First-principles data

HSE06 run on IrFe5(010) surface in #65, thickness t = 8.6 Å finished: calculated E_gap = 0.00 eV
r²SCAN run on Fe5GaP in P4/mmm, neutral Fe-on-P antisite, 28-atom cell finished: D(E) averaged from about 0.4 eV below to about 0.4 eV above E_F = 0.506 states/eV per atom, spin polarization ratio near the Fermi energy = -32.15 %, net spin magnetic moment per cell = 48.92 Bohr magnetons, maximum spin magnetic moment on a single atom = 2.568 Bohr magnetons
r²SCAN run on HgTe in F-43m finished: optical reflectance for 589 nm light = 38.76 %, refractive index at 589 nm = 3.189, Im(ñ) at 589 nm = 1.812, refractive index at 193 nm = 1.512, Im(ñ) at 193 nm = 2.263 [observed: refractive index 3.7]
HSE06+D3(BJ) run on ZrSe2Br2 in #2, neutral Se self-interstitial (Se(i)), 30-atom simulation cell finished: calculated largest gap near E_F = 1.835 eV, calculated energy gap between occupied and unoccupied states = 1.835 eV
MS-B86bl run on SnPtSc2, film, in (110) orientation,, film thickness ~9 Å, plane indexed on the ordered lattice, Y replacing the outermost Sc atoms finished: calculated E_gap = 0.00 eV
PET-OMat-S (machine-learned potential) run on Al3Nb12Ti in #47, neutral Nb-site vacancy (V(Nb)) (site 2 of 5), 32-site supercell, all Δμ = 0 relative to the elemental phases finished: defect formation enthalpy ΔH_f = 2.36 eV
r²SCAN run on Cs2Cd2OSe2 in C2/m finished: heat of formation = -1.20 eV atom⁻¹
r²SCAN run on PtAuAg2 in C2/m, (010) surface, 7.1 Å film finished: electron work function = 4.54 eV
HSE06 run on CrRu3 in P63/mmc, (10-10) surface, 11.5 Å film (remark: doubtful: it includes the strain energy of another functional's geometry) finished: surface energy per unit area = 2.73 J m⁻²
rev-vdW-DF2 run on Al2Ru in #139, Ge replacing Al (Ge(Al)), on 1 of 32 sublattice sites (remark: doubtful: it includes the strain energy of another functional's geometry) finished: substitutional energy = 1.03 eV
r²SCAN run on pyrite-type PdN2 in #205 (remark: doubtful: the k-mesh, or the interpolation on it, may be too coarse) finished: a-axis lattice constant = 5.050 Å
r2SCAN+rVV10 run on Ni4Pd3Pt(100) surface in #139, thickness t = 7.5 Å (remark: doubtful: it includes the strain energy of another functional's geometry) finished: surface energy per unit area = 2.31 J m⁻²
HISS+SOC run on PtPdCu2 in Fm-3m finished: D(E) averaged from about 0.2 eV below to about 0.2 eV above E_F = 0.354 states/eV per atom, average v_F = 3.585 10⁵ m/s
SevenNet-l3i5 (machine-learned potential) run on AlSr3O in #221 finished: K_0 = 39 GPa
r2SCAN+rVV10 run on InGaSe2 in Pmm2, Pb substituting for Ga (site 2 of 2), 1 in 8 (remark: doubtful) finished: net spin magnetic moment per cell = 0.333 Bohr magnetons, maximum spin magnetic moment on a single atom = 0.057 Bohr magnetons
r²SCAN run on CuPd2Ta(110) surface in #123, thickness t = 6.0 Å finished: surface energy per unit area = 2.02 J m⁻²
PBEsol run on RuMo3N4 in #187, Mn replacing Mo (Mn(Mo)) (site 4 of 4), doped with 16.7% manganese finished: a-axis lattice constant = 2.829 Å, c-axis lattice parameter = 22.13 Å, mean dopant-site bond length (CN = 6) = 2.084 Å, relative change in volume per atom = -1.912 %
HSE06 run on Sn2In3Ag2 in #12 finished: calculated E_gap = 0.00 eV
r2SCAN+D3(BJ) run on PbZnSeTe in P3m1, sheet, 3 layers (remark: doubtful) finished: ionization energy = 5.24 eV
optB86b-vdW run on Hf2PbC in P63/mmc, P substituting for C, 1 in 8 finished: D(E) averaged from about 0.4 eV below to about 0.4 eV above E_F = 0.404 states/eV per atom
mBEEF run on HfIrCuAl in F-43m finished: D(E) averaged from about 0.4 eV below to about 0.4 eV above E_F = 0.533 states/eV per atom
HSE06 run on PdRh2(100) surface in #139, thickness t = 6.7 Å finished: calculated E_gap = 0.00 eV
PBEsol run on NiCu3Al3 in R3m, (11-20) surface, 4.0 Å film finished: surface energy per unit area = 1.67 J m⁻²
HSE06 run on RuCeSi3 in #107 finished: D(E) averaged from about 0.4 eV below to about 0.4 eV above E_F = 0.479 states/eV per atom
r2SCAN+rVV10 run on TiCo2Cu in P4/mmm (remark: doubtful) finished: D(E) averaged from about 0.4 eV below to about 0.4 eV above E_F = 0.470 states/eV per atom, spin polarization ratio near the Fermi energy = -63.65 %, maximum spin magnetic moment on a single atom = 0.871 Bohr magnetons
HSE06 run on Ge2Si7C(11-20) surface in #160, thickness t = 3.7 Å (remark: doubtful: it includes the strain energy of another functional's geometry) finished: surface energy per unit area = 0.88 J m⁻²
rVV10 run on β-GaSe, Ni replacing Se (Ni(Se)), on 1 of 16 sublattice sites finished: substitutional energy = 2.61 eV
LDA run on Ga6Te2Se3S in #8, 2D form, layer count 2 finished: calculated E_gap = 1.32 eV
PBEsol+DMFT run on CrTa2C3 in #164, neutral Cr antisite on the Ta site (Cr(Ta)) (site 1 of 3), 48-atom simulation cell finished: max. long-lived d moment (PM state) = 1.787 Bohr magnetons, largest instantaneous d-shell moment m_inst = 2.479 Bohr magnetons
HSE06 run on MgCd2S3 in Cmc21, (100) surface, 6.1 Å film finished: calculated direct band gap = 3.439 eV
r²SCAN run on CuNi3(110) surface in #123, thickness t = 8.7 Å finished: electron work function = 4.85 eV
r²SCAN run on OsK2Br6(001) surface in #12, thickness t = 5.9 Å finished: ionization energy = 5.39 eV